DFT results

crystal & space group & system & functional & formation energy [eV/atom] & expt. \\
\hline
PdPtSi & C2/m & - & DFT (r2SCAN) & -0.7 & - \\
CuRhZn$_2$ & P4/mmm & - & DFT-LDA & -0.3 & - \\
BaSrPa2Ir4 & P21/m & - & DFT (r2SCAN) & -0.7 & - \\
Rh5Te & P4/nmm & - & DFT (r2SCAN) & -0.1 & - \\
tantalum oxide nitride (TaON) & P2$_1$ & - & DFT (r2SCAN) & -2.1 & - \\
LaSbZr & I4/mmm & - & r²SCAN+rVV10 & -1.0 & - \\
boron dihydride (BH$_2$) & I4$_1$ & - & r²SCAN+rVV10 & 0.1 & - \\
CuScSn & F-43m & - & B3LYP & -0.6 & - \\
CsSb$_4$Th$_3$ & R-3m & - & DFT (PBE) & -0.8 & - \\
AsSbSe$_3$ & P2$_1$/c & - & r²SCAN+rVV10 & -0.2 & - \\
Ga$_3$HfRu & Pm-3m & - & DFT (r2SCAN) & -0.5 & - \\
CsInMo$_2$O$_8$ & P-3m1 & - & DFT (r2SCAN) & -2.2 & - \\
CuKPRb & Pnma & - & r²SCAN+rVV10 & -0.4 & - \\
BeIr$_2$ & I4/mcm & - & DFT (PBE) & -0.2 & - \\
Mn$_2$Si$_2$Th & I4/mmm & - & DFT (r2SCAN) & -0.6 & - \\
Br$_3$CsPd & Pm-3m & spin-restricted & r²SCAN+rVV10 & -1.1 & - \\
BaO$_5$Sr$_2$Ti & P4/mmm & - & DFT (PBEsol) & -3.0 & - \\
Sc2Zr3Te10 & C2/m & - & DFT (PBE) & -0.9 & - \\
diaspore (AlO(OH)) & Pnma & - & DFT (r2SCAN) & -2.5 & formation enthalpy -1001.3 kJ/mol (diaspore, 298.15 K) \\
BaCrO4 & Pnma & - & r²SCAN+U & -2.5 & formation enthalpy -1428 kJ/mol (298 K) \\
BiNaO$_2$ & C2/c & - & r²SCAN+rVV10 & -1.5 & - \\
BaCdOSe & P6$_3$mc & - & DFT (r2SCAN) & -1.9 & - \\
AcAlF$_6$ & R-3 & - & r²SCAN+rVV10 & -4.3 & - \\
BiSb$_3$Se$_6$ & Pmn2$_1$ & - & r²SCAN+rVV10 & -0.3 & - \\
aluminium antimonate (AlSbO$_4$) & Cmmm & - & optB86b-vdW & -2.2 & - \\
AlB$_2$Mo$_2$ & P4/mbm & - & DFT (r2SCAN) & -0.5 & - \\
BeS$_2$Zn & I-42d & - & r²SCAN+rVV10 & -1.1 & - \\
inverse perovskite La$_3$NSn & - & - & r²SCAN+rVV10 & -1.2 & - \\
antiperovskite lithium oxide chloride & - & - & optB86b-vdW & -2.0 & - \\
AlSc$_2$Si$_2$ & P4/mbm & - & DFT (r2SCAN) & -0.7 & - \\
BaNaO$_7$ScSi$_2$ & P2$_1$/m & - & DFT (r2SCAN) & -3.2 & - \\
ClLaO$_4$Sb$_2$ & P4/mmm & - & DFT (r2SCAN) & -2.1 & - \\